At the DFT-LDA level, K2Li4BiAs [No. 25] (remark: doubtful: it includes the strain energy of another functional's geometry) shows an energy of mixing from KLi2Bi and KLi2As in the Pmmn structure of 11.54 meV/atom.